Calculated properties

orthorhombic AlV₂O₂(BO₃) [Pbam, no. 55] by r²SCAN+U -> atomic volume 9.4 A^3/atom